DFT results

At the HSE06 hybrid DFT level, monoclinic InCrF₆ (space group C2/m, No. 12) shows a sizes of the largest moments within atomic spheres (Cr) of 2.42 μB.
At the r2SCAN meta-GGA level, Cs2BaPa2O7 (space group I4/mmm) shows a mean electron effective mass of 16.00 m_e.
At the r2SCAN meta-GGA level, monoclinic Sr₃Ga₂Ge₂ (space group C2/m, No. 12) shows an interband ε2 (3 eV) of 13 and an interband ε2 (5 eV) of 6.8.
According to r2SCAN+U shifted to the HSE06 gap, orthorhombic SrMnF₄ (space group Cmcm, No. 63) has an onset of direct absorption at 1 per μm of 6.27 eV, a theoretical onset above band gap of 1.77 eV, an onset of direct absorption at 10 per μm of 7.14 eV, a direct absorption at 589 nm of 0.00 per μm and an efficiency of an ideal solar cell 0.5 μm thick by direct absorption of 0.0 %.
At the HSE06 hybrid DFT level, monoclinic C₃H₉SBr (space group P2₁/m, No. 11) shows a theoretical band gap of 5.48 eV.
According to r2SCAN meta-GGA, monoclinic AgAs₂O₆ (space group C2/m, No. 12) has a volume of 11.0 Å³/atom.
At the r2SCAN+rVV10 level, rhombohedral La₈Ir₃AsTe₄ (space group R-3m, No. 166) shows an electrons per atom (filled shells, La 5d) of 2.0, a band centre from the Fermi level (filled shells, La 5d) of -2.84 eV, an electrons per atom (filled shells, La 4f) of 0.2, a band centre from the Fermi level (filled shells, La 4f) of -2.26 eV, an electrons per atom (filled shells, Ir 5d) of 8.1 and a band centre from the Fermi level (filled shells, Ir 5d) of -2.56 eV.
According to r2SCAN meta-GGA, orthorhombic Sr₂AgZn (space group Amm2, No. 38) (remark: metallic, and in good metals electrons carry most of the heat) has an electronic thermal conductivity by Wiedemann Franz at 300 K of 30 W/(m K), a bulk over shear modulus of 2.40, a longitudinal sound speed of 3.07 km/s, a transverse sound speed of 1.59 km/s, a mean sound speed of 1.78 km/s, a Debye temperature of 167 K and a minimum lattice thermal conductivity of 0.35 W/(m K).
According to r2SCAN+rVV10, triclinic CuSc₆Br₁₀ (space group P-1, No. 2) has a volume of 25.9 Å³/atom.
According to r2SCAN meta-GGA, the Mössbauer signal from 119Sn nuclei in orthorhombic Y₄Al₃Sn (space group Pmm2, No. 25) has an isomer shift against CaSnO3 or SnO2 (Sn) of 1.75 mm/s, a quadrupole splitting (Sn) of 0.54 mm/s, a field gradient Vzz (Sn) of -6.50 ×10²¹ V/m² and a field gradient's asymmetry (Sn) of 0.00.
According to HSE06 hybrid DFT, orthorhombic C₅H₅CuN₄ (space group Pca2₁, No. 29) has a theoretical band gap of 3.02 eV.
At the r2SCAN meta-GGA level, tetragonal CeZn₂Ga₂ (space group I4/mmm, No. 139) shows a mean interband ε2 from 800 to 2500 nm of 35.
According to r2SCAN meta-GGA, triclinic Mg₄IrSn (space group P-1, No. 2) has a bulk modulus of 41 GPa.
According to r2SCAN meta-GGA, orthorhombic AgPd₃O₆ (space group Cmmm, No. 65) has a states at the Fermi level per eV per atom of its element (Ag 4d) of 0.38, a states at the Fermi level per eV per atom of its element (Pd 4d) of 0.23 and a states at the Fermi level per eV per atom of its element (O 2p) of 0.14.
At the r2SCAN meta-GGA level, rhombohedral Ti₂GaC (space group R3m, No. 160) shows an interband ε2 (0.5 eV) of 51, an interband ε2 (0.75 eV) of 37, an interband ε2 (1 eV) of 26, an interband ε2 (1.25 eV) of 23, an interband ε2 (1.5 eV) of 17 and an interband ε2 (2 eV) of 17.
At the r2SCAN meta-GGA level, hexagonal Nb₃B₂As (space group P6₃/mmc, No. 194) shows a field gradient Vzz (B) of 0.17 ×10²¹ V/m², a field gradient's asymmetry (B) of 0.00, a quadrupole coupling size (B) of 0.163 MHz, a highest NQR line (B) of 0.081 MHz, a field gradient Vzz (As) of -4.81 ×10²¹ V/m² and a field gradient's asymmetry (As) of 0.00.